Relaxed structures from a DFT study of Hf(MeCp)2Me(OMe) adsorbed on TiN(111), with a full layer of O in the places of the next N

They can include metastable forms and reference structures, such as a clean host or a free molecule. Learned potentials proposed many of the starting structures, and made any amorphous part.

A slab (C14H20HfN57O39Ti76), relaxed in r2SCAN+rVV10 with the first 76 atoms held:
207
Lattice="13.0203 0 0 -6.5102 11.2759 0 0 0 33" pbc="T T F"
O 1.713 0.198 5
O 6.853 0.791 5
O 11.992 1.385 5
O 4.112 1.978 5
O 9.251 2.572 5
O 1.371 3.165 5
O 6.51 3.759 5
O -1.371 4.352 5
O 3.769 4.946 5
O 8.909 5.539 5
O 1.028 6.133 5
O 6.168 6.726 5
O -1.713 7.319 5
O 3.426 7.913 5
O -4.454 8.506 5
O 0.685 9.1 5
O 5.825 9.693 5
O -2.056 10.287 5
O 3.084 10.88 5
Ti 3.426 0.396 5.95
Ti 8.566 0.989 5.95
Ti 0.685 1.583 5.95
Ti 5.825 2.176 5.95
Ti 10.964 2.769 5.95
Ti 3.084 3.363 5.95
Ti 8.223 3.957 5.95
Ti 0.343 4.55 5.95
Ti 5.482 5.143 5.95
Ti -2.398 5.737 5.95
Ti 2.741 6.33 5.95
Ti 7.881 6.924 5.95
Ti 0 7.517 5.95
Ti 5.14 8.111 5.95
Ti -2.741 8.704 5.95
Ti 2.398 9.298 5.95
Ti -5.482 9.891 5.95
Ti -0.343 10.485 5.95
Ti 4.797 11.078 5.95
N 0 0 7.17
N 5.14 0.594 7.17
N 10.279 1.187 7.17
N 2.398 1.78 7.17
N 7.538 2.374 7.17
N -0.343 2.967 7.17
N 4.797 3.561 7.17
N 9.937 4.154 7.17
N 2.056 4.748 7.17
N 7.195 5.341 7.17
N -0.685 5.935 7.17
N 4.454 6.528 7.17
N -3.426 7.122 7.17
N 1.713 7.715 7.17
N 6.853 8.309 7.17
N -1.028 8.902 7.17
N 4.112 9.495 7.17
N -3.769 10.089 7.17
N 1.371 10.682 7.17
Ti 1.713 0.198 8.389
Ti 6.853 0.791 8.389
Ti 11.992 1.385 8.389
Ti 4.112 1.978 8.389
Ti 9.251 2.572 8.389
Ti 1.371 3.165 8.389
Ti 6.51 3.759 8.389
Ti -1.371 4.352 8.389
Ti 3.769 4.946 8.389
Ti 8.909 5.539 8.389
Ti 1.028 6.133 8.389
Ti 6.168 6.726 8.389
Ti -1.713 7.319 8.389
Ti 3.426 7.913 8.389
Ti -4.454 8.506 8.389
Ti 0.685 9.1 8.389
Ti 5.825 9.693 8.389
Ti -2.056 10.287 8.389
Ti 3.084 10.88 8.389
N 3.427 0.393 9.608
N 8.573 1.006 9.598
N 0.684 1.587 9.611
N 5.824 2.168 9.612
N 10.966 2.769 9.606
N 3.096 3.348 9.597
N 8.232 3.957 9.611
N 0.339 4.557 9.611
N 5.478 5.149 9.612
N -2.39 5.743 9.609
N 2.732 6.334 9.61
N 7.864 6.92 9.597
N 0 7.517 9.608
N 5.138 8.112 9.606
N -2.732 8.705 9.611
N 2.394 9.29 9.613
N -5.477 9.89 9.612
N -0.341 10.475 9.61
N 4.793 11.073 9.611
Ti -0.001 0.001 10.795
Ti 5.147 0.565 10.822
Ti 10.284 1.194 10.818
Ti 2.405 1.771 10.818
Ti 7.534 2.381 10.818
Ti -0.348 2.983 10.83
Ti 4.805 3.561 10.813
Ti 9.962 4.173 10.82
Ti 2.081 4.711 10.778
Ti 7.195 5.331 10.813
Ti 4.426 6.539 10.821
Ti -3.467 7.12 10.781
Ti 6.844 8.306 10.814
Ti 4.098 9.483 10.832
Ti -3.755 10.084 10.831
Ti 1.387 10.721 10.785
Ti -0.669 5.974 10.874
Ti 1.671 7.709 10.872
Ti -1 8.867 10.875
N 1.382 3.166 12.05
N 1.06 6.089 12.01
N -1.763 7.314 12.014
N 0.707 9.148 12.016
N 1.714 0.195 12.06
N 6.864 0.79 12.057
N 11.994 1.383 12.061
N 4.115 1.97 12.06
N 9.255 2.577 12.061
N 6.511 3.757 12.063
N -1.372 4.345 12.051
N 3.766 4.933 12.05
N 8.902 5.544 12.051
N 6.159 6.726 12.058
N 3.432 7.911 12.054
N -4.457 8.496 12.051
N 5.823 9.694 12.06
N -2.057 10.29 12.057
N 3.077 10.888 12.056
Ti 0.355 4.577 13.199
Ti -2.38 5.762 13.197
Ti 2.707 6.325 13.205
Ti -2.712 8.674 13.212
Ti 2.362 9.285 13.209
Ti -0.323 10.45 13.218
Ti 3.45 0.369 13.342
Ti 8.556 0.946 13.331
Ti 0.68 1.579 13.293
Ti 5.823 2.168 13.297
Ti 10.978 2.796 13.329
Ti 3.064 3.386 13.328
Ti 8.236 3.948 13.306
Ti 5.488 5.146 13.294
Ti 7.915 6.932 13.319
Ti 5.108 8.101 13.345
Ti -5.474 9.892 13.292
Ti 4.796 11.071 13.3
O 5.141 0.593 14.229
O 10.279 1.193 14.232
O 2.405 1.78 14.228
O 7.543 2.371 14.231
O -0.338 2.967 14.231
O 4.79 3.56 14.23
O 9.937 4.155 14.235
O 2.053 4.75 14.239
O 7.199 5.345 14.227
O 4.455 6.523 14.225
O -3.423 7.123 14.234
O 6.845 8.3 14.226
O 4.115 9.494 14.226
O -3.771 10.087 14.224
O 6.509 11.274 14.232
O 1.369 10.67 14.254
O -0.692 5.911 14.391
O 1.724 7.707 14.364
O -1.038 8.904 14.384
Ti 0 7.502 14.891
H 0.84 4.153 16.12
H -2.804 6.587 16.116
H 0.871 9.384 16.345
H 2.603 6.527 16.417
O 0.087 7.498 16.826
H 3.697 5.248 16.87
H 10.353 4.099 17.062
C 0.892 4.295 17.189
C -2.737 6.312 17.158
C 0.733 8.74 17.221
H -2.419 9.067 17.188
C 2.929 5.92 17.262
H 1.709 8.519 17.65
C -2.672 4.997 17.663
H -0.687 2.919 17.923
C 1.819 5.13 17.874
H 0.103 9.259 17.94
H 3.4 6.573 17.998
C 0.09 3.633 18.145
C -2.87 8.707 18.115
H -3.923 8.999 18.082
C -2.752 7.224 18.24
Hf -0.521 6.029 18.286
H -2.412 9.227 18.957
C -2.643 5.084 19.079
C 1.549 4.998 19.255
C 0.478 4.085 19.427
C -2.693 6.455 19.431
H 10.42 4.253 19.767
H 1.075 7.699 19.936
H 2.076 5.509 20.046
C 0.03 7.378 20
H -0.595 8.274 20.049
H 0.051 3.779 20.371
H -2.679 6.851 20.434
H -0.074 6.871 20.966

A slab (C14H20HfN57O39Ti76), relaxed in r2SCAN+rVV10 with the first 76 atoms held:
207
Lattice="13.0203 0 0 -6.5102 11.2759 0 0 0 33" pbc="T T F"
O 1.713 0.198 5
O 6.853 0.791 5
O 11.992 1.385 5
O 4.112 1.978 5
O 9.251 2.572 5
O 1.371 3.165 5
O 6.51 3.759 5
O -1.371 4.352 5
O 3.769 4.946 5
O 8.909 5.539 5
O 1.028 6.133 5
O 6.168 6.726 5
O -1.713 7.319 5
O 3.426 7.913 5
O -4.454 8.506 5
O 0.685 9.1 5
O 5.825 9.693 5
O -2.056 10.287 5
O 3.084 10.88 5
Ti 3.426 0.396 5.95
Ti 8.566 0.989 5.95
Ti 0.685 1.583 5.95
Ti 5.825 2.176 5.95
Ti 10.964 2.769 5.95
Ti 3.084 3.363 5.95
Ti 8.223 3.957 5.95
Ti 0.343 4.55 5.95
Ti 5.482 5.143 5.95
Ti -2.398 5.737 5.95
Ti 2.741 6.33 5.95
Ti 7.881 6.924 5.95
Ti 0 7.517 5.95
Ti 5.14 8.111 5.95
Ti -2.741 8.704 5.95
Ti 2.398 9.298 5.95
Ti -5.482 9.891 5.95
Ti -0.343 10.485 5.95
Ti 4.797 11.078 5.95
N 0 0 7.17
N 5.14 0.594 7.17
N 10.279 1.187 7.17
N 2.398 1.78 7.17
N 7.538 2.374 7.17
N -0.343 2.967 7.17
N 4.797 3.561 7.17
N 9.937 4.154 7.17
N 2.056 4.748 7.17
N 7.195 5.341 7.17
N -0.685 5.935 7.17
N 4.454 6.528 7.17
N -3.426 7.122 7.17
N 1.713 7.715 7.17
N 6.853 8.309 7.17
N -1.028 8.902 7.17
N 4.112 9.495 7.17
N -3.769 10.089 7.17
N 1.371 10.682 7.17
Ti 1.713 0.198 8.389
Ti 6.853 0.791 8.389
Ti 11.992 1.385 8.389
Ti 4.112 1.978 8.389
Ti 9.251 2.572 8.389
Ti 1.371 3.165 8.389
Ti 6.51 3.759 8.389
Ti -1.371 4.352 8.389
Ti 3.769 4.946 8.389
Ti 8.909 5.539 8.389
Ti 1.028 6.133 8.389
Ti 6.168 6.726 8.389
Ti -1.713 7.319 8.389
Ti 3.426 7.913 8.389
Ti -4.454 8.506 8.389
Ti 0.685 9.1 8.389
Ti 5.825 9.693 8.389
Ti -2.056 10.287 8.389
Ti 3.084 10.88 8.389
N 3.428 0.393 9.608
N 8.573 1.005 9.598
N 0.684 1.587 9.611
N 5.824 2.168 9.612
N 10.965 2.769 9.606
N 3.096 3.348 9.597
N 8.232 3.957 9.611
N 0.339 4.556 9.611
N 5.478 5.149 9.612
N -2.39 5.743 9.609
N 2.732 6.334 9.61
N 7.864 6.92 9.597
N 0 7.517 9.608
N 5.137 8.112 9.606
N -2.732 8.705 9.611
N 2.394 9.29 9.613
N -5.477 9.89 9.612
N -0.341 10.475 9.61
N 4.793 11.073 9.611
Ti -0.001 0 10.795
Ti 5.147 0.564 10.822
Ti 10.284 1.194 10.818
Ti 2.405 1.771 10.818
Ti 7.534 2.38 10.818
Ti -0.348 2.983 10.83
Ti 4.805 3.561 10.813
Ti 9.962 4.173 10.82
Ti 2.081 4.711 10.778
Ti 7.195 5.331 10.813
Ti 4.426 6.539 10.821
Ti -3.467 7.12 10.781
Ti 6.844 8.306 10.814
Ti 4.098 9.483 10.832
Ti -3.755 10.084 10.831
Ti 1.387 10.721 10.785
Ti -0.669 5.974 10.874
Ti 1.671 7.709 10.872
Ti -1 8.867 10.875
N 1.381 3.165 12.049
N 1.06 6.088 12.01
N -1.763 7.314 12.014
N 0.707 9.148 12.016
N 1.714 0.194 12.06
N 6.863 0.789 12.058
N 11.994 1.383 12.061
N 4.115 1.97 12.06
N 9.255 2.577 12.061
N 6.511 3.757 12.063
N -1.372 4.345 12.051
N 3.766 4.933 12.05
N 8.901 5.544 12.05
N 6.159 6.726 12.058
N 3.432 7.911 12.054
N -4.458 8.496 12.051
N 5.823 9.693 12.06
N -2.057 10.29 12.057
N 3.077 10.888 12.056
Ti 0.355 4.577 13.199
Ti -2.38 5.762 13.196
Ti 2.707 6.325 13.205
Ti -2.712 8.674 13.213
Ti 2.361 9.284 13.21
Ti -0.323 10.45 13.219
Ti 3.449 0.369 13.342
Ti 8.556 0.946 13.331
Ti 0.68 1.579 13.293
Ti 5.822 2.167 13.297
Ti 10.978 2.796 13.329
Ti 3.064 3.386 13.328
Ti 8.236 3.948 13.306
Ti 5.488 5.145 13.293
Ti 7.915 6.932 13.319
Ti 5.108 8.101 13.346
Ti -5.474 9.892 13.292
Ti 4.796 11.07 13.3
O 5.141 0.593 14.229
O 10.279 1.193 14.232
O 2.405 1.78 14.228
O 7.544 2.371 14.231
O -0.338 2.966 14.23
O 4.79 3.56 14.23
O 9.936 4.155 14.234
O 2.052 4.749 14.239
O 7.199 5.345 14.227
O 4.455 6.523 14.225
O -3.423 7.123 14.233
O 6.845 8.3 14.226
O 4.114 9.494 14.226
O -3.771 10.086 14.225
O 6.509 11.274 14.232
O 1.368 10.67 14.255
O -0.693 5.909 14.39
O 1.722 7.706 14.364
O -1.039 8.903 14.384
Ti -0.001 7.499 14.892
H 0.839 4.118 16.124
H -2.805 6.519 16.095
H 2.595 6.514 16.408
H 0.875 9.367 16.357
H 3.689 5.23 16.844
O 0.083 7.483 16.827
H 10.367 4.045 17.071
C -2.739 6.257 17.141
H -2.444 9.011 17.133
C 0.895 4.269 17.191
C 2.927 5.902 17.247
C 0.734 8.718 17.229
C -2.666 4.948 17.662
H 1.709 8.49 17.657
H -0.672 2.888 17.942
C 1.821 5.114 17.867
H 3.407 6.551 17.981
H -3.944 8.949 18.035
H 0.105 9.235 17.951
C -2.89 8.662 18.067
C 0.101 3.609 18.155
C -2.763 7.181 18.211
Hf -0.524 6.004 18.28
H -2.43 9.197 18.899
C -2.643 5.053 19.077
C 1.556 4.991 19.249
C 0.49 4.073 19.432
C -2.703 6.428 19.412
H 10.424 4.23 19.774
H 1.053 7.679 19.941
H 2.083 5.51 20.035
C 0.01 7.352 19.999
H -0.62 8.246 20.046
H 0.069 3.772 20.38
H -2.696 6.836 20.41
H -0.097 6.844 20.964
